DFT (PBE) predicts that a nitrogen atom occupying a selenium lattice site in Cd1 Hg2 Se1 Te2 in P3m1 (1 in 4) has a computed E_gap (HOMO-LUMO) of 0.000 eV.

PBE+D3(BJ) predicts that a (110) slab of zinc-blende AlP (9.7 Å film) has a valence band maximum below the vacuum level of 5.70 eV.

DFT (PBE) predicts that the (001) surface of Ge in P43212 (3.6 Å film, hydrogen-capped) (remark: doubtful: the cells may differ in a second way, such as a distortion that only some of them made, so their differences needn't come from the stated change) has a computed smallest direct gap of 2.740 eV.

HSE06@PBE predicts that neutral antisite germanium on the silicon sublattice (site 2 of 5) in Ge1 N8 Si5 in Pm (28-atom cell) has a computed largest gap near E_F of 5.505 eV and a computed E_gap (HOMO-LUMO) of 5.505 eV.

r²SCAN+D4 gives an isolated sheet of tetragonal BiOCl (1 layer) a valence band maximum below the vacuum level of 7.77 eV.

DFT (PBEsol) predicts that the (010) surface of HfPtSi in Pnma (7.7 Å film) has a work function of 4.63 eV.

PBE+D3(BJ) gives an isolated sheet of Cu1 O2 Sn1 in P4mm (4 layers) a cleaving energy of 0.40 J/m2.

DFT (PBE) predicts that As1 Ga1 In1 N1 in R3m has a V/N of 19.7 Å³/atom.

DFT-LDA predicts that a (11-20) slab of wurtzite MgTe (11.4 Å film) (remark: doubtful: it includes the strain energy of another functional's geometry) has a surface energy γ of 0.43 J/m2.

DFT (PBEsol) gives a (100) slab of As1 Ba1 Fe2 P1 in I4mm (3.8 Å film) (remark: doubtful) a mean nearest-neighbour distance of 2.386 Å, a slab thickness between the outermost nuclei of 3.095 Å and a smallest interatomic separation of 2.103 Å.

HSE03 gives a neutral Se vacancy in WMoSe2Te2 in P-6m2 (under -0.75% of biaxial strain in the (0001) plane (on the ordered crystal's own axes), 24-atom cell) (remark: doubtful: the step to a band edge, which was taken from another method's bands, may not hold here) a computed E_gap (HOMO-LUMO) of 0.138 eV.

PBE+D3(BJ) predicts that Mo1 Nb1 Se4 in Cm has a mean interlayer spacing ⟨d⟩ of 6.170 Å.

DFT (PBEsol) predicts that a neutral vacant barium site (site 2 of 2) in Ba3 O9 Ti2 Zr1 in Cmm2 (30-atom cell, from the pure elements) has an energy of formation of 8.92 eV.

r²SCAN+rVV10 predicts that an isolated sheet of Ge1 Sb2 Se1 Te3 in R3m (1 layer) (remark: doubtful) has an electron affinity of 4.80 eV.

MACE-MPA-0 (machine-learned potential) predicts that Ge2 Hf1 Si2 Ti1 in C2 has a V/N of 16.0 Å³/atom.

DFT (PBE) gives GeS in R3m a highest phonon frequency at q = 0 for the cell used in the calculation of 200.0 1/cm.